We ran GGA-PBEsol on tetragonal DyPd₂As₂ [I4/mmm, tetragonal] and found that its D$_{calc}$ is 9.71 g cm⁻³ and its total density of states (TDOS) at E$_{F}$ is 0.28 per eV per atom.
When PrIrSn$_{2}$(001) surface [Immm] is calculated with r²SCAN, the surface energy γ is 0.97 J m⁻².